Computed values

According to PBEsol, CrGa (space group R-3m) has a mass per unit volume of 7.54 g/cm3, an energy relative to competing phases of 133 meV per atom and a total density of states (TDOS) at E_F of 0.77 per eV per atom.
According to r²SCAN, HfNbS (space group P4/nmm) has a bulk modulus of 94 GPa.
According to r²SCAN+rVV10, Mo3Sn2O8 (space group No. 160) has an E_f of -1.91 eV per atom.
At the r²SCAN level, RhLi2 (space group No. 225) shows an E_f of 0.50 eV per atom.
According to r²SCAN, Mo2TaC2 (space group No. 62) has an E_f of -0.34 eV per atom.
According to r²SCAN, Tc8Sr7O24 (space group No. 221) has a maximum local magnetic moment of 1.27 μB, a magnetisation μ_0M of 0.00 T, an absolute DOS spin polarization at E_F of 0.00 % and an energy of the lowest non-ferromagnetic order relative to the ferromagnetic state of -354 meV per magnetic atom.
According to PBEsol+DMFT at 600 K, paramagnetic, Tc2TaO9 (space group No. 164) has a m*/m_band (DMFT) of 1.13, a Sommerfeld coefficient γ per formula unit from DMFT of 24.5 mJ/(mol K²), a largest equal-time local moment along one axis in DMFT of 1.75 μB, a largest long-time local moment (z component, paramagnetic DMFT) of 0.29 μB and a gap in the paramagnetic DMFT spectral function of 0.0 eV.
At the r²SCAN level, MgGaAsPo (space group R3m) shows a bulk modulus of 45 GPa.